First-principles data

Crystal  Functional  Result
I41/a barium molybdate (001)/Fd-3m germanium(100) stack  r²SCAN+rVV10  work of separation 0.673 J/m2; minimum atom–atom distance between film and substrate 1.99 angstrom; interfacial dipole -1.34 eV
In0.3125Al0.625Ga0.0625As0.6875Sb0.3125–In0.375Al0.5625Ga0.0625As heterointerface, coherently strained to (110)-oriented InP  HSE06+SOC  conduction band offset Ec(In0.375Al0.5625Ga0.0625As) − Ec(In0.3125Al0.625Ga0.0625As0.6875Sb0.3125) -0.233 eV; valence band offset Ev(In0.3125Al0.625Ga0.0625As0.6875Sb0.3125) − Ev(In0.375Al0.5625Ga0.0625As) 0.320 eV; calculated Eg(In0.3125Al0.625Ga0.0625As0.6875Sb0.3125) 1.34 eV; calculated Eg(In0.375Al0.5625Ga0.0625As) 1.43 eV